Calculations on Al on the Ge site (Al_Ge) in kesterite-type Cu₂ZnGeTe₄ (1 out of 5) with vdW-DF3-opt1 yield a calculated gap between the highest occupied and lowest unoccupied levels of 0.000 eV.